Computed values

[DFT (r2SCAN)] Ag on BAs(001): interface energy E_int = 0.813 J m⁻²